## Li2GeTe3 [Cmc2_1, #36]
perturbation theory (r²SCAN) results
clamped-ion permittivity ε∞ used for AMSET transport calculations: 6.7

## HfGeTe4 [Cmc21]
perturbation theory (r²SCAN) results
clamped-ion permittivity ε∞ used for AMSET transport calculations: 13.3

## GaCd2AgS4 [Pmn2_1, #31]
perturbation theory (r²SCAN) results
clamped-ion permittivity ε∞ used for AMSET transport calculations: 5.7

## lutetium tellurate [P4_2/mnm, #136]
perturbation theory (r²SCAN) results
clamped-ion permittivity ε∞ used for AMSET transport calculations: 3.8

## LiSi2N3 [Cmc2_1, #36]
perturbation theory (r²SCAN) results
clamped-ion permittivity ε∞ used for AMSET transport calculations: 4.0

## Sc2SeS2 [Immm, #71]
perturbation theory (r²SCAN) results
clamped-ion permittivity ε∞ used for AMSET transport calculations: 7.7

## PtGeTe [P213]
perturbation theory (r²SCAN) results
clamped-ion permittivity ε∞ used for AMSET transport calculations: 26.2

## BeAg2GeO4 [I-4, #82]
perturbation theory (r²SCAN) results
clamped-ion permittivity ε∞ used for AMSET transport calculations: 4.3

## SnHgLi2Te4 [I-42m, #121]
perturbation theory (r²SCAN) results
clamped-ion permittivity ε∞ used for AMSET transport calculations: 8.1

## Ga4Sb2S9 [P-3c1, #165]
perturbation theory (r²SCAN) results
clamped-ion permittivity ε∞ used for AMSET transport calculations: 12.4

## Ag2CdSiSe4 [I-42m]
perturbation theory (r²SCAN) results
clamped-ion permittivity ε∞ used for AMSET transport calculations: 7.2

## SnBeCu2Te4 [I-4, #82]
perturbation theory (r²SCAN) results
clamped-ion permittivity ε∞ used for AMSET transport calculations: 13.2